Simulation summary

Task: estimate the PBEsol result for Mg6S5Se in C222.
Answer: average volume per atom 23 Å^3/atom

Q: What does LDA give for a (001) film of Sc3Se (about 8 Å thick, with Al for the outermost Sc)?
A: The density of states within about 0.2 eV of the Fermi energy is 0.756 states/eV per atom.

Q: What does HISS+SOC give for the (1 1 0) CdSbSe2I surface in C2/m (thickness t = 7.9 Å)?
A: The CBM depth below vacuum is 4.1 eV.

Task: estimate the OFR2 result for NaMg2AlS4 in I-42m (remark: doubtful).
Answer: harmonic average of the effective mass of holes over crystal directions 1.989 m_0

Q: What does r²SCAN give for Be2Ge2PSb3 in C2?
A: The GH is 46.28 GPa, the aggregate Young's modulus Y (VRH) is 112.1 GPa, the polycrystalline Poisson's ratio ν (Hill average) is 0.211, the longitudinal sound speed in the polycrystalline material is 5.025 km s⁻¹, the polycrystalline transverse sound velocity is 3.042 km s⁻¹ and the Debye temperature from elastic constants is 350.9 K.

Q: What does HSE06 give for neutral gallium on the rhodium site (Ga_Rh) in VRh2Ga in P4/mmm (32-site supercell)?
A: The density of states within about 0.4 eV of the Fermi energy is 0.370 states/eV per atom.

Q: What does HSE06+D3 give for a sheet of SrMg2I6 in C2/m (1-layer slab)?
A: The mean nearest-neighbor separation is 2.964 Å, the thickness d from the bottommost to the topmost atom is 3.611 Å, the unit-cell parameter a is 4.325 Å and the lattice parameter b is 22.90 Å.

Q: What does SevenNet-l3i5 (machine-learned potential) give for substitutional antimony on the ruthenium site (Sb_Ru) in Ba3ZrRu2O9 in P63/mmc (1 in every 4 substituted)?
A: The substitutional energy is -1.3 eV.

Q: What does PBEsol give for the (11-20) Cs4ZnAs2 surface in R-3m (thickness t = 12.3 Å)?
A: The valence band maximum below the vacuum level is 2.3 eV.

Q: What does HSE06 give for the (1 0 0) InGa4Al surface in C2/m (thickness t = 10.2 Å) (remark: doubtful: it includes the strain energy of another functional's geometry)?
A: The surface energy σ is 0.5 J m⁻².

Q: What does HSEsol give for the (1 0 0) Mg2AgAlSe4 surface in I-42m (thickness t = 8.9 Å)?
A: The valence band maximum below the vacuum level is 6.5 eV.

Task: estimate the PBEsol result for Ag2InSbSe4 in Aem2 (remark: doubtful).
Answer: harmonic average of the effective mass of holes over crystal directions 0.834 m_0

Task: estimate the r²SCAN result for a neutral Li interstitial in Mg2CoWO6 in R3 (40-atom cell, from the pure elements).
Answer: defect formation energy -0.5 eV

Q: What does PBEsol+DMFT give for the (1 1 0) NiBiO4 surface in I41md (thickness t = 9.5 Å)?
A: The calculated band gap Eg is 0.0 eV.

Q: What does PBEsol give for a neutral molybdenum monovacancy (V_Mo) in Mo2CoNi in P4/mmm (supercell size: 32 atoms, reference: pure elements)?
A: The defect formation energy is 2.3 eV.

Q: What does LDA give for MnPd3PtZn3 in Pmmm (remark: doubtful: it includes the strain energy of another functional's geometry)?
A: The ΔEf is -0.5 eV atom⁻¹.

Q: What does HSE06 give for the (11-20) Nb2CSi surface in P63/mmc (thickness t = 4.8 Å)?
A: The density of states within about 0.2 eV of the Fermi energy is 0.287 states/eV per atom.

Q: What does r2SCAN+rVV10 give for Mg3SSe2 in Cc (remark: doubtful: it includes the strain energy of another functional's geometry)?
A: The ΔEf is -1.5 eV atom⁻¹.

Q: What does r²SCAN give for the (1 1 0) Y3ScAl4 surface in P4/mmm (thickness t = 7.4 Å)?
A: The electron work function is 3.7 eV.

Q: What does HSE06 give for a (10-10) film of SrPt2CuSi2 (thickness ≈ 11 Å, indices referred to the ordered cell, Co substituted for the outermost Pt) (remark: doubtful)?
A: The spin polarisation of the electronic states near the Fermi level is 3.25 %.

Q: What does B1WC give for Zn3HgSe2Te2 in Amm2?
A: The calculated band gap Eg is 1.3 eV.

Task: estimate the PBEsol result for the (11-20) LiBeAs surface in P63mc (thickness t = 7.7 Å).
Answer: valence band maximum below the vacuum level 4.0 eV

Task: estimate the HSE06 result for the (1 0 0) Pt4Ni3Ga surface in I4/mmm (thickness t = 7.7 Å).
Answer: calculated band gap Eg 0.0 eV

Q: What does LDA give for the (10-10) surface of Ca2RhZn3 in P63/mmc (4.6 Å film) (remark: doubtful: it includes the strain energy of another functional's geometry)?
A: The surface energy σ is 1.3 J m⁻².